Simulation summary

| formula | symmetry | case | method | remark | result |
|---|---|---|---|---|---|
| Hf<sub>8</sub>CN | Fm-3m | - | HSE | - | density of states within about 0.2 eV of the Fermi energy 0.915 states/eV per atom; G<sub>VRH</sub> 73.58 GPa; E<sub>VRH</sub> 188.0 GPa; elastic stiffness coefficient c<sub>11</sub> 227.6 GPa; elastic stiffness coefficient c<sub>12</sub> 97.56 GPa; elastic stiffness coefficient c<sub>44</sub> 79.92 GPa |
| Zr<sub>3</sub>Ti<sub>3</sub>AgIn | R3 | - | r²SCAN | - | atomic volume 19.6 Å3/atom |
| ordered AlP<sub>0.5</sub>As<sub>0.5</sub> | R3m | - | r2SCAN+D3(BJ) | - | computed electronic band gap 1.73 eV |
| Ni<sub>5</sub>ZnAl<sub>2</sub> | Cmmm | - | GGA-PBEsol | - | density of states within about 0.2 eV of the Fermi energy 0.307 states/eV per atom; G<sub>VRH</sub> 94.34 GPa; E<sub>VRH</sub> 242.5 GPa; Voigt-Reuss-Hill Poisson ratio ν<sub>VRH</sub> 0.285; isotropic aggregate V<sub>P</sub> 6.408 km s⁻¹; polycrystalline shear wave velocity 3.514 km s⁻¹ |
| PdCu<sub>4</sub>Sn | F-43m | - | PET-MAD-S 1.6 (machine-learned potential) | - | formation energy -0.06 eV per atom |
| LaIn2NC2 | P-3m1 | - | WC | - | K<sub>0</sub> 123 GPa |
| Ba<sub>3</sub>Lu<sub>4</sub>O<sub>9</sub> | R3 | under biaxial strain of +2.4% in the (10-10) plane, other dimensions fixed | MACE-MPA-0 (machine-learned potential) | - | E<sub>strain</sub> 14.51 meV per atom; average of the two in-plane principal stresses (tension taken as positive) 5.640 GPa |
| Sn6Si3Ge | R3m | at 1.5 GPa | r²SCAN | - | lowest optical phonon frequency at Γ (imaginary shown as negative) 31.17 1/cm |
| ordered Ge<sub>0.625</sub>Si<sub>0.375</sub> | R3m | - | TPSS | doubtful: it includes the strain energy of another functional's geometry | formation energy 0.04 eV per atom |
| Sr<sub>6</sub>Cu<sub>2</sub>AuBi<sub>3</sub> | Immm | - | HISS | doubtful | m<sub>e</sub>* 0.20 mₑ |
| In4PN3 | P-43m | - | r²SCAN | - | average κ<sub>L</sub> at room temperature 34.39 W/(m K); direction-averaged lattice contribution to the thermal conductivity at room temperature with every element isotopically pure 34.52 W/(m K) |
| NbPt | Amm2 | +1% axial strain along [001] at fixed cross-section | GGA-PBEsol | - | lowest optical phonon frequency at Γ (imaginary shown as negative) 70.04 1/cm |
| ordered Sc<sub>0.5</sub>In<sub>0.25</sub>Ga<sub>0.25</sub>N | R-3m | - | r²SCAN | - | formation energy -1.10 eV per atom |
| TaRhCo | P6<sub>3</sub>/mmc | under biaxial strain of +3% in the (0001) plane, other dimensions fixed | PBEsol+SOC | - | density of states within about 0.2 eV of the Fermi energy 1.003 states/eV per atom |
| CuAuCdSnTe<sub>4</sub> | I-4 | - | GGA-PBEsol | - | G<sub>VRH</sub> 16.81 GPa; E<sub>VRH</sub> 45.40 GPa; elastic stiffness coefficient c<sub>11</sub> 64.42 GPa; elastic stiffness coefficient c<sub>12</sub> 44.24 GPa; elastic stiffness coefficient c<sub>13</sub> 43.54 GPa; elastic stiffness coefficient c<sub>33</sub> 63.70 GPa |
| purple plague (AuAl<sub>2</sub>) | - | (111) plane strained biaxially by -1% | PET-OMat-S (machine-learned potential) | without LO-TO splitting | highest phonon wavenumber at q = 0 (without LO–TO splitting) 245 1/cm |
| GaAl<sub>2</sub>N<sub>3</sub> | P3m1 | under biaxial strain of +2% in the (0001) plane, other dimensions fixed | GGA-PBEsol | - | E<sub>strain</sub> 12.50 meV per atom; average of the two in-plane principal stresses (tension taken as positive) 9.309 GPa |
| Co2TaSi2 | I4/mmm | - | LDA | - | density of states within about 0.2 eV of the Fermi energy 0.470 states/eV per atom |
| ZnIn3AsS4 | P1 | - | r²SCAN | - | mass density 4.402 g/cm³; average distance from each atom to its closest neighbor 2.425 Å; cell parameter a 5.715 Å; b 6.935 Å; lattice parameter c 6.992 Å; average nearest-neighbor distance at the 3-coordinate S site 2.463 Å |
| CaZn3Bi2N6 | P1 | - | r²SCAN | - | highest phonon frequency at q = 0 for the cell used in the calculation 641.7 1/cm |
| BaCa<sub>3</sub>SbTe<sub>2</sub>Cl | Immm | - | GGA-PBEsol | - | polycrystalline shear wave velocity 2.173 km s⁻¹; Debye characteristic temperature from elastic data 223.7 K |
| Sc<sub>2</sub>GaP | Cmcm | (001) plane strained biaxially by +0.5% | r²SCAN | without LO-TO splitting | highest phonon wavenumber at q = 0 (without LO–TO splitting) 361 1/cm |
| ordered CaAuAs<sub>0.75</sub>P<sub>0.25</sub> | Fmm2 | - | r²SCAN | - | mass density 7.468 g/cm³; average distance from each atom to its closest neighbor 2.708 Å; cell parameter a 8.257 Å; b 8.657 Å; lattice parameter c 14.98 Å; average distance between As and its 3 nearest neighbours 2.532 Å |
| Na<sub>3</sub>TeO<sub>3</sub>F<sub>3</sub> | R3 | - | GGA-PBEsol | - | formation energy -1.95 eV per atom |
| RbRhS<sub>2</sub> | R3m | - | GGA-PBEsol | - | formation energy -0.81 eV per atom |
| NiWF<sub>6</sub> | R-3 | - | BEEF-vdW | - | atomic volume 13.8 Å3/atom |
| ordered K<sub>0.25</sub>Rb<sub>0.75</sub>BrF | Amm2 | - | HSE | - | computed electronic band gap 3.48 eV |
| ordered SnS<sub>0.2</sub>Se<sub>0.4</sub>Te<sub>0.4</sub> | I4mm | constrained to the Pb<sub>5</sub>SSe<sub>2</sub>Te<sub>2</sub> lattice | rev-vdW-DF2 | - | computed electronic band gap 0.27 eV |
| Zr<sub>2</sub>Fe<sub>2</sub>Al | Immm | - | EAM (force field) | - | lowest optical phonon frequency at Γ (imaginary shown as negative) 65.72 1/cm |
| ordered Mg<sub>0.2</sub>Zn<sub>0.8</sub>Se | R3m | - | r²SCAN | - | mass density 4.828 g/cm³; average distance from each atom to its closest neighbor 2.461 Å; cell parameter a 4.041 Å; lattice parameter c 49.65 Å; average nearest-neighbor distance at the 4-coordinate Zn site 2.464 Å |
| Ge<sub>2</sub>P<sub>2</sub>Te<sub>5</sub> | P-3m1 | - | LDA | without LO-TO splitting | highest phonon wavenumber at q = 0 (without LO–TO splitting) 275 1/cm |
| LiMgTlF4 | I4mm | - | GGA-PBEsol | - | formation energy -2.71 eV per atom |